Computed values

r²SCAN+rVV10 gives Y3Te2S (space group No. 164) a shear modulus of 33 GPa and an E of 87 GPa. r2SCAN meta-GGA gives the (110) surface of CuNbGe (space group No. 129) a vacuum work function of 4.4 eV. r2SCAN meta-GGA predicts that Y6C2N (space group No. 12) has a theoretical density of 4.71 g cm⁻³, a decomposition energy (negative if stable) of 21 meV atom⁻¹, a cohesive energy per atom of 5.67 eV atom⁻¹ and a total DOS at the Fermi energy of 0.56 per eV per atom. r²SCAN+rVV10 gives RbTbCdTe3 (space group Cmcm) (remark: 4f moments left out) a total magnetic moment per atom of 0.0 μ_B/atom. DFT (PBEsol) gives Sn3RbAs3 (space group No. 62) (temperature: 300) a lattice thermal conductivity along the most conductive direction at 300 K from the Boltzmann transport equation with PBEsol of 2.34 W/mK, a directionally averaged isotopically pure lattice thermal conductivity κ_lat at 300 K from the Boltzmann transport equation with the PBEsol functional of 1.12 W/mK, a proportion of heat-carrying phonon scattering caused by 4-phonon interactions at 300 K (Peierls-Boltzmann equation, DFT-PBEsol) of 14.4 %, a phonon mean free path at 50% cumulative lattice thermal conductivity at 300 K (BTE, PBEsol) of 11.5 nm, a phonon thermal conductivity in the a direction at 300 K from the BTE with PBEsol force constants of 0.65 W/mK and a κ_ph,b (300 K, PBEsol BTE) of 2.34 W/mK. linear response in r²SCAN predicts that ZrHfO (space group No. 14) has a λ_ep of 0.25. r²SCAN+U gives CrLaSbO6 (space group No. 9) a theoretical density of 5.65 g cm⁻³ and a decomposition energy (negative if stable) of 22 meV atom⁻¹. r2SCAN meta-GGA gives Zr6P2N (space group No. 12) a total magnetic moment per atom of 0.0 μ_B/atom. r2SCAN meta-GGA gives ε-dititanium nitride (space group No. 136) an electrical resistivity of a square nanowire 8 nm wide at 300 K (r2SCAN, with any SOC correction) of 18.5 micro-ohm cm, a r2SCAN Drude scattering time τ of electrons at 300 K, including any SOC correction of 13.7 fs, an electrical resistivity due to phonon scattering at 77 K in the Ziman approximation, using r2SCAN with any correction for spin-orbit interaction of 1.46 micro-ohm cm, a plasma frequency ω_p (r²SCAN, with any spin-orbit correction) of 3.95 eV, a relative increase in electron-phonon resistivity with temperature at 300 K in r²SCAN (spin-orbit correction included, if any) of 0.451 % per K and a maximum-to-minimum directional resistivity ratio of 2.90. HSE06 hybrid DFT gives Ga27As25N2 (space group P1) a computed bandgap of 0.8 eV. r2SCAN meta-GGA gives the (10-10) surface of Co6Si2B (space group No. 189) a vacuum work function of 4.8 eV. r2SCAN meta-GGA predicts that breyite (calcium metasilicate) has a highest directional κ_L at 300 K (r2SCAN) of 3.69 W/mK.